{"formula": "spinel Ag2MoO4 (100)", "xc": "r2SCAN+U+rVV10", "surface energy [J/m2]": 0.7}
{"formula": "CaAlGe2", "sg": "P-3m1", "case": "(10-11) surface", "xc": "r²SCAN", "surface energy [J/m2]": 0.8}
{"formula": "MnTaNbO6 (131)", "sg": "P2_12_12", "xc": "r²SCAN", "surface energy [J/m2]": 1.1}
{"formula": "Ta4NiAl (101)", "sg": "P4/nbm", "case": "no spin", "xc": "r²SCAN", "surface energy [J/m2]": 2.8}
{"formula": "NbWS4", "sg": "Pm", "case": "(001) surface", "xc": "r2SCAN+D4", "surface energy [J/m2]": 0.2}
{"formula": "TmPdGa2 (021)", "sg": "Cmcm", "xc": "r²SCAN", "surface energy [J/m2]": 1.5}
{"formula": "Ca2GaSbO6 (011)", "sg": "P2_1/c", "xc": "r²SCAN", "surface energy [J/m2]": 1.6}
{"formula": "TbPt2Cu3 (11-20)", "sg": "P6/mmm", "xc": "r²SCAN", "surface energy [J/m2]": 1.7}
{"formula": "ThNbGe2 (210)", "sg": "Pnma", "xc": "r2SCAN+rVV10", "surface energy [J/m2]": 1.5}
{"formula": "ZrCuSn2", "sg": "P4/nmm", "case": "(102) surface", "xc": "r²SCAN", "surface energy [J/m2]": 1.2}
{"formula": "Zr4SiN2 (001)", "sg": "Cmcm", "xc": "r²SCAN", "surface energy [J/m2]": 2.1}
{"formula": "YInO3 (21-30)", "sg": "P6_3cm", "xc": "r²SCAN", "surface energy [J/m2]": 1.2}
{"formula": "Rh2InGa", "sg": "P4/mmm", "case": "(110) surface", "xc": "r²SCAN", "surface energy [J/m2]": 1.5}
{"formula": "TaPt4 (110)", "sg": "I4/m", "xc": "r²SCAN", "surface energy [J/m2]": 2.2}
{"formula": "AuIn2PSe2 (001)", "sg": "I-4m2", "xc": "r2SCAN+rVV10", "surface energy [J/m2]": 0.3}
{"formula": "Hf5NiSn3", "sg": "P63/mcm", "case": "(11-20) surface, no spin", "xc": "DFT-LDA", "surface energy [J/m2]": 1.8}
{"formula": "Sc5Cu2 (20-1)", "sg": "C2/c", "xc": "r²SCAN", "surface energy [J/m2]": 1.4}
{"formula": "CuIn3Sb2Te2 (001)", "sg": "P-4m2", "xc": "r2SCAN+rVV10", "remark": "may be polar", "surface energy [J/m2]": 0.8}
{"formula": "Zr4TiN5", "sg": "I4/m", "case": "(001) surface", "xc": "r²SCAN", "surface energy [J/m2]": 1.5}
{"formula": "Ag5Se3 (1-10)", "sg": "P-1", "xc": "r²SCAN", "surface energy [J/m2]": 0.3}
{"formula": "PbMg8Cd15S24 (11-1)", "sg": "P1", "xc": "r²SCAN", "surface energy [J/m2]": 0.5}
{"formula": "HfNb2Mo (110)", "sg": "Fm-3m", "xc": "r²SCAN", "surface energy [J/m2]": 2.1}
{"formula": "PbS (011)", "sg": "Pnma", "xc": "r2SCAN+rVV10", "surface energy [J/m2]": 0.3}
{"formula": "Nd2PdO4", "sg": "Cmce", "case": "(011) surface", "xc": "r²SCAN", "remark": "may be polar", "surface energy [J/m2]": 1.4}
{"formula": "Ba3RuO6", "sg": "P21/c", "case": "(001) surface", "xc": "r²SCAN", "remark": "perhaps lowered by a distortion", "surface energy [J/m2]": 0.6}
{"formula": "γ-K2CO3 (100)", "xc": "r2SCAN+rVV10", "surface energy [J/m2]": 0.4}
{"formula": "Y3CuSn2 (001)", "sg": "Pnma", "xc": "r2SCAN+rVV10", "surface energy [J/m2]": 1.4}
{"formula": "KAu2Bi4 (311)", "sg": "P4_2/mnm", "xc": "r2SCAN+rVV10", "surface energy [J/m2]": 0.5}
{"formula": "Sr4Ti3Nb2O15", "sg": "R-3m", "case": "(01-18) surface", "xc": "r²SCAN", "surface energy [J/m2]": 1.2}
{"formula": "Ta2Ir", "sg": "P42/mnm", "case": "(111) surface", "xc": "r²SCAN", "surface energy [J/m2]": 3.0}
{"formula": "LiMgPdSb (111)", "sg": "F-43m", "xc": "r2SCAN+rVV10", "surface energy [J/m2]": 0.8}
{"formula": "Mg3CdS4", "sg": "I-42m", "case": "(103) surface", "xc": "r2SCAN+rVV10", "surface energy [J/m2]": 0.9}